Calculated properties

Formula & Symmetry & Case & Method & Remark & Work function [eV] \\
\hline
YIr$_4$Ga$_6$ & - & (001)-oriented film, ca. 9 Å thick, in the ordered crystal's own setting, outermost Ga sites occupied by Cd & DFT-LDA & - & 4.37 \\
TaPt$_2$S$_3$Se$_3$ & Cm & 2D sheet, 1-layer-thick film & DFT-LDA & doubtful & 4.89 \\
Pd2NiAu & R-3m & (11-20) surface, 8.3 Å film & AM05 & - & 4.60 \\
Co6Pd & R-3m & (11-20) surface, 5.0 Å film & r2SCAN meta-GGA & - & 4.49 \\
(110)-oriented MgLa$_3$Y$_2$ surface & P4/mmm & film 10.3 angstroms in thickness & r2SCAN meta-GGA & - & 2.91 \\
(11-20)-oriented BaIr$_2$PdGa$_4$ surface & R-3m & film 10.6 angstroms in thickness & HSE06 hybrid DFT & - & 3.80 \\
Zr3RuO & - & (110) film, about 9 Å thick (on the ordered crystal's own axes), with Hf for the outermost Zr & DFT-LDA & - & 3.10 \\
Sb$_2$CrS$_6$ & C2/m & 2D sheet, 1-layer-thick film & rVV10 & - & 5.80 \\